First-principles data

Compound	Space group	System	Functional	Remark	Result
FrScSe2O8	P-3	Mg substituting for Sc	r²SCAN with HSE06 band edges	further charges may be stable	emission FWHM at 300 K for electron capture in charge state 0 0.76 eV
WY6O12	R-3	Nb substituting for W	r²SCAN with HSE06 band edges	-	emission FWHM at 300 K for electron capture in charge state 0 0.67 eV
Na2Ga2GeO6	C2/m	Na vacancy	r²SCAN with HSE06 band edges	further charges may be stable	emission FWHM at 300 K for electron capture in charge state 0 0.74 eV
SiSe2	P2_1/c	native Se interstitial	r²SCAN+rVV10 with HSE06 band edges	-	luminescence band width at 300 K for capture of a hole by the defect with charge -1 0.57 eV
HfRbF5	Cmce	Sc substituting for Hf	r²SCAN with HSE06 band edges	-	emission FWHM at 300 K for electron capture in charge state 0 0.97 eV
TmCsS2	R-3m	N substituting for S	r²SCAN+rVV10 with HSE06 band edges	-	emission FWHM at 300 K for electron capture in charge state 0 0.47 eV
AgSnO(PO4)	C2/c	C on O's site, site 8f at 0.18 0.42 0.9	r²SCAN with HSE06 band edges	-	luminescence band width at 300 K for capture of a hole by the defect with charge -1 0.52 eV
Sr3ZnPtO6	R-3c	Co on Zn's site	r²SCAN with HSE06 band edges	-	emission FWHM at 300 K for electron capture in charge state +1 0.51 eV
Zn3Mo2O9	P21/m	interstitial O	r²SCAN with HSE06 band edges	-	luminescence band width at 300 K for capture of a hole by the defect with charge -2 0.59 eV
Li4GeO4	Cmcm	Eu substituting for Li, site 8g at 0.15 0.27 0.25	r²SCAN with HSE06 band edges	-	emission FWHM at 300 K for electron capture in charge state +2 0.66 eV
SnO	Pmn2_1	C substituting for O	r²SCAN+rVV10 with HSE06 band edges	-	emission FWHM at 300 K for electron capture in charge state 0 0.34 eV
sinoite (Si2ON2)	-	vanadium substituting for Si	hybrid DFT (HSE06)	-	emission FWHM at 300 K for electron capture in charge state 0 0.80 eV